When an O atom (neighbours Ga at 1.81 Å (which has 4 O), Ga at 1.94 Å (5 O), In at 2.29 Å (6 O), In at 2.29 Å (6 O)) in a-InGaZnO4 (cooling rate 3 K/ps) (pristine, quenched model 8, 1 eV broadening, energies calibrated against the measured ZnO peak) is calculated with r²SCAN with half a core hole (remark: not checked against measurements; a learned potential made the glass), the O K-edge σ_abs at peak 1 of 2 is 0.80 Mb and the cross section at the 2nd of 2 maxima in the O K-edge NEXAFS is 1.12 Mb.